La10Si8O3 (P6/mmm), r2SCAN structure by PBEsol + Boltzmann transport with a constant mean free path (remark: the same calculation in r2SCAN missed its lab check) -> 1/(e·abs(mean R$_{H}$)) at 295 K 6.09 ×10²² cm⁻³, Hall mobility per nanometre of carrier mean free path (T = 295 K) 0.312 cm²/(V s)
Lu$_{5}$Si$_{3}$C (P6$_{3}$/mcm), r2SCAN-relaxed structure by PBEsol + Boltzmann transport with a constant mean free path (remark: the same calculation in r2SCAN missed its lab check; so anisotropic that a polycrystal's value can lie far from the mean) -> 1/(e·abs(mean R$_{H}$)) at 295 K 2.20 ×10²² cm⁻³, Hall mobility per nanometre of carrier mean free path (T = 295 K) 1.13 cm²/(V s)
bcc strontium, r2SCAN-relaxed structure by PBEsol + Boltzmann transport with a constant mean free path (remark: the same calculation in r2SCAN missed its lab check) -> 1/(e·abs(mean R$_{H}$)) at 295 K 0.550 ×10²² cm⁻³, Hall mobility per nanometre of carrier mean free path (T = 295 K) 3.40 cm²/(V s)
YPt$_{2}$Si (Pnma), r2SCAN-optimized geometry, lattice parameters a > b > c by PBEsol + Boltzmann transport with a constant mean free path (remark: the same calculation in r2SCAN missed its lab check) -> 1/(e·abs(mean R$_{H}$)) at 295 K 1.25 ×10²² cm⁻³, Hall mobility per nanometre of carrier mean free path (T = 295 K) 2.09 cm²/(V s)
LaIrAs (I4$_{1}$md), r2SCAN-relaxed structure by HSE06 + Boltzmann transport with a constant mean free path (remark: the same calculation in r2SCAN missed its lab check) -> 1/(e·abs(mean R$_{H}$)) at 295 K 2.27 ×10²² cm⁻³, Hall mobility per nanometre of carrier mean free path (T = 295 K) 1.25 cm²/(V s)
BaAl2Ge2 (I4/mmm), r2SCAN structure by HSE06 + Boltzmann transport with a constant mean free path (remark: the same calculation in r2SCAN missed its lab check) -> 1/(e·abs(mean R$_{H}$)) at 295 K 0.351 ×10²² cm⁻³, Hall mobility per nanometre of carrier mean free path (T = 295 K) 3.04 cm²/(V s)
Au$_{2}$Al (Pnma), r²SCAN geometry, b < a < c setting by PBEsol + Boltzmann transport with a constant mean free path (remark: the same calculation in r2SCAN missed its lab check) -> 1/(e·abs(mean R$_{H}$)) at 295 K 2.24 ×10²² cm⁻³, Hall mobility per nanometre of carrier mean free path (T = 295 K) 1.86 cm²/(V s)
Heusler Rh$_{2}$CuSn (Fm$\bar{3}$m), r2SCAN-relaxed structure by HSE06 + Boltzmann transport with a constant mean free path (remark: the same calculation in r2SCAN missed its lab check) -> 1/(e·abs(mean R$_{H}$)) at 295 K 1.52 ×10²² cm⁻³, Hall mobility per nanometre of carrier mean free path (T = 295 K) 3.15 cm²/(V s)
LaNi$_{4}$B (P6/mmm), r2SCAN-relaxed structure by PBEsol + Boltzmann transport with a constant mean free path (remark: the same calculation in r2SCAN missed its lab check; so anisotropic that a polycrystal's value can lie far from the mean) -> 1/(e·abs(mean R$_{H}$)) at 295 K 2.01 ×10²² cm⁻³, Hall mobility per nanometre of carrier mean free path (T = 295 K) 1.86 cm²/(V s)
YNiIn$_{2}$ (Cmcm), DFT-r2SCAN optimised structure, a$_{0}$ < c$_{0}$ < b$_{0}$ by LAK + Boltzmann transport with a constant mean free path (remark: the same calculation in r2SCAN missed its lab check) -> 1/(e·abs(mean R$_{H}$)) at 295 K 1.88 ×10²² cm⁻³, Hall mobility per nanometre of carrier mean free path (T = 295 K) 1.72 cm²/(V s)
LuCu$_{2}$ (Imma), relaxed using the r2SCAN functional, a the shortest axis and c the longest by LAK + Boltzmann transport with a constant mean free path (remark: the same calculation in r2SCAN missed its lab check) -> 1/(e·abs(mean R$_{H}$)) at 295 K 13.4 ×10²² cm⁻³, Hall mobility per nanometre of carrier mean free path (T = 295 K) 0.413 cm²/(V s)
LiMo$_{6}$S$_{8}$ (R$\bar{3}$), r2SCAN-relaxed structure by r2SCAN + Boltzmann transport with a constant mean free path (remark: this method missed its lab check; the bands' parts of the mean Hall coefficient nearly cancel, so unequal scattering could change even its sign) -> 1/(e·abs(mean R$_{H}$)) at 295 K 6.13 ×10²² cm⁻³, Hall mobility per nanometre of carrier mean free path (T = 295 K) 0.308 cm²/(V s)
HfVSi (P4/nmm), r2SCAN-relaxed structure by r2SCAN + spin-orbit coupling + Boltzmann transport with a constant mean free path (remark: the same calculation in r2SCAN missed its lab check; so anisotropic that a polycrystal's value can lie far from the mean) -> 1/(e·abs(mean R$_{H}$)) at 295 K 4.55 ×10²² cm⁻³, Hall mobility per nanometre of carrier mean free path (T = 295 K) 0.818 cm²/(V s)
CsCl-type YAu, r2SCAN-relaxed structure by r2SCAN + Boltzmann transport with a constant mean free path (remark: this method missed its lab check; the bands' parts of the mean Hall coefficient nearly cancel, so unequal scattering could change even its sign) -> 1/(e·abs(mean R$_{H}$)) at 295 K 9.25 ×10²² cm⁻³, Hall mobility per nanometre of carrier mean free path (T = 295 K) 0.557 cm²/(V s)
Na3AgIn2 (Fd-3m), r2SCAN structure by PBEsol + Boltzmann transport with a constant mean free path (remark: the same calculation in r2SCAN missed its lab check; may not be converged) -> 1/(e·abs(mean R$_{H}$)) at 295 K 1.21 ×10²² cm⁻³, Hall mobility per nanometre of carrier mean free path (T = 295 K) 1.52 cm²/(V s)
ScIr$_{3}$B$_{4}$ (P6$_{3}$/m), r2SCAN-relaxed structure by r2SCAN + spin-orbit coupling + Boltzmann transport with a constant mean free path (remark: the same calculation in r2SCAN missed its lab check) -> 1/(e·abs(mean R$_{H}$)) at 295 K 0.226 ×10²² cm⁻³, Hall mobility per nanometre of carrier mean free path (T = 295 K) 4.03 cm²/(V s)
LaPdIn$_{2}$ (Cmcm), DFT-r2SCAN optimised structure, a$_{0}$ < c$_{0}$ < b$_{0}$ by r2SCAN + spin-orbit coupling + Boltzmann transport with a constant mean free path (remark: the same calculation in r2SCAN missed its lab check) -> 1/(e·abs(mean R$_{H}$)) at 295 K 3.91 ×10²² cm⁻³, Hall mobility per nanometre of carrier mean free path (T = 295 K) 0.876 cm²/(V s)
Hf$_{3}$Au$_{2}$Al (Fd$\bar{3}$m), r2SCAN-relaxed structure by r2SCAN + Boltzmann transport with a constant mean free path (remark: this method missed its lab check; the bands' parts of the mean Hall coefficient nearly cancel, so unequal scattering could change even its sign) -> 1/(e·abs(mean R$_{H}$)) at 295 K 2.23 ×10²² cm⁻³, Hall mobility per nanometre of carrier mean free path (T = 295 K) 0.921 cm²/(V s)
rock-salt YTe (Fm-3m), r2SCAN structure by r2SCAN + spin-orbit coupling + Boltzmann transport with a constant mean free path (remark: the same calculation in r2SCAN missed its lab check; without dispersion, so weakly bound layers or chains may lie too far apart; the lattice has imaginary phonons at 295 K in one or more functionals) -> 1/(e·abs(mean R$_{H}$)) at 295 K 2.17 ×10²² cm⁻³, Hall mobility per nanometre of carrier mean free path (T = 295 K) 2.35 cm²/(V s)
Hf$_{6}$PtAl$_{2}$ (P$\bar{6}$2m), r2SCAN-relaxed structure by PBEsol + Boltzmann transport with a constant mean free path (remark: the same calculation in r2SCAN missed its lab check; so anisotropic that a polycrystal's value can lie far from the mean) -> 1/(e·abs(mean R$_{H}$)) at 295 K 1.83 ×10²² cm⁻³, Hall mobility per nanometre of carrier mean free path (T = 295 K) 2.49 cm²/(V s)
Ta5Ni4P4 (I4/m), r2SCAN structure by HSE06 + Boltzmann transport with a constant mean free path (remark: the same calculation in r2SCAN missed its lab check) -> 1/(e·abs(mean R$_{H}$)) at 295 K 2.01 ×10²² cm⁻³, Hall mobility per nanometre of carrier mean free path (T = 295 K) 1.22 cm²/(V s)
Cu2HfIn (Fm-3m), r2SCAN structure by r2SCAN + Boltzmann transport with a constant mean free path (remark: this method missed its lab check) -> 1/(e·abs(mean R$_{H}$)) at 295 K 2.44 ×10²² cm⁻³, Hall mobility per nanometre of carrier mean free path (T = 295 K) 2.04 cm²/(V s)
BaTl$_{2}$ (P6$_{3}$/mmc), r2SCAN-relaxed structure by PBEsol + Boltzmann transport with a constant mean free path (remark: the same calculation in r2SCAN missed its lab check; the mean Hall coefficient's sign depends on the scattering that is assumed) -> 1/(e·abs(mean R$_{H}$)) at 295 K 0.162 ×10²² cm⁻³, Hall mobility per nanometre of carrier mean free path (T = 295 K) 5.15 cm²/(V s)
Ba$_{3}$Cd$_{2}$Sb$_{4}$ (C2/m), r²SCAN geometry, b < c < a setting by r2SCAN + spin-orbit coupling + Boltzmann transport with a constant mean free path (remark: the same calculation in r2SCAN missed its lab check; without dispersion, so weakly bound layers or chains may lie too far apart; its Fermi surface is small, so slight doping could change this greatly; so anisotropic that a polycrystal's value can lie far from the mean) -> 1/(e·abs(mean R$_{H}$)) at 295 K 0.0446 ×10²² cm⁻³, Hall mobility per nanometre of carrier mean free path (T = 295 K) 6.41 cm²/(V s)